First-principles data

We ran ωB97M-V//ωB97X-D3(BJ) on the reactant complex (RC) of the protolysis PtCl₂(CO)₂(g) + N₂H₄(g) → Pt(NH₂NH)Cl(CO)₂(g) + HCl(g) (singlet) (remark: not checked against measurements) and found that its relative enthalpy ΔH at 298 K (isolated reactants taken as zero) is -28.3 kJ/mol.

When CF3COOH adsorbed on clean Ru(0001) (1.01 nm² cell) is calculated with RPBE//r2SCAN+rVV10 (remark: not checked against measurements), the adsorption energy of the intact molecule, negative when bound is 0.18 eV.